{"formula": "S1 Se3 Si4", "sg": "C2, No. 5", "xc": "vdW-DF2", "highest zone-centre vibration of the computed cell [cm⁻¹]": 485.2, "energy of mixing from SiS and SiSe in the C2/m structure [meV/atom]": 1.624}
{"formula": "Al6 Ta2 W3", "sg": "Amm2, No. 38", "xc": "EAM (force field)", "remark": "doubtful: it relaxed to a cell whose proportions differ from the given one's by over 8%", "highest zone-centre vibration of the computed cell [cm⁻¹]": 299.8, "energy of mixing from Ta5Al6 and W5Al6 in the Cmmm structure [meV/atom]": -7.822}
{"formula": "K5 Na3 O4", "sg": "Imm2, No. 44", "xc": "SevenNet-0+D3(BJ) (machine-learned potential)", "highest zone-centre vibration of the computed cell [cm⁻¹]": 383.1, "energy of mixing from K2O and Na2O in the P42/mnm structure [meV/atom]": 16.98}
{"formula": "Mo1 Pt8 W3", "sg": "C2/m, No. 12", "xc": "EAM (force field)", "highest zone-centre vibration of the computed cell [cm⁻¹]": 186.1, "energy of mixing from WPt2 and MoPt2 in the Immm structure [meV/atom]": -0.491}
{"formula": "Ge8 S3 Se3 Sn2 Te4", "sg": "Amm2, No. 38", "xc": "PET-MAD-S 1.6 (machine-learned potential)", "highest zone-centre vibration of the computed cell [cm⁻¹]": 259.2}
{"formula": "Cu3AgHg2Sn2S4Se4", "sg": "P1", "xc": "PET-OMAD-S (machine-learned potential)", "highest zone-centre vibration of the computed cell [cm⁻¹]": 317.3, "energy of mixing from Cu2HgSnS2Se2 and Ag2HgSnS2Se2 in the P1 structure [meV/atom]": 6.838}
{"formula": "As2OSe2", "sg": "C2/m", "xc": "SevenNet-0+D3(BJ) (machine-learned potential)", "highest zone-centre vibration of the computed cell [cm⁻¹]": 596.5}
{"formula": "Cs3GaAs2", "sg": "C2/c", "xc": "PET-OMat-S (machine-learned potential)", "highest zone-centre vibration of the computed cell [cm⁻¹]": 353.9}
{"formula": "Ni2 Pd2 Pt1 Zr1", "sg": "Imm2, No. 44", "xc": "SevenNet-l3i5 (machine-learned potential)", "highest zone-centre vibration of the computed cell [cm⁻¹]": 316.0}
{"formula": "Ag3 Au1 In3 Ni2 Pd6", "sg": "Cm, No. 8", "xc": "MACE-MPA-0 (machine-learned potential)", "highest zone-centre vibration of the computed cell [cm⁻¹]": 196.5, "energy of mixing from AuAgPd2In and NiAgPd2In in the R3m structure [meV/atom]": 8.192}
{"formula": "F2 O2 W1", "case": "sheet", "xc": "SevenNet-0 (machine-learned potential)", "remark": "doubtful", "highest zone-centre vibration of the computed cell [cm⁻¹]": 891.4}
{"formula": "Ti5NbMo4Co2", "sg": "I4/mmm", "xc": "SevenNet-0 (machine-learned potential)", "highest zone-centre vibration of the computed cell [cm⁻¹]": 258.5, "energy of mixing from Ti3Mo2Co and Nb3Mo2Co in the P4/mmm structure [meV/atom]": -3.369}